First-principles data

Ar diffusion in fcc Rh (bulk)
functional: r2SCAN
remark: this method missed its lab check
substitutional Ar energy relative to the most stable Ar site there: 0.00 eV
relative stability of the Ar_Rh–V_Rh pair (energy above the most stable Ar state there): 0.36 eV